First-principles data

At the r²SCAN+rVV10 level, Rb6PbBr8 (R-3, No. 148) shows an atomic volume of 38.2 Å3/atom.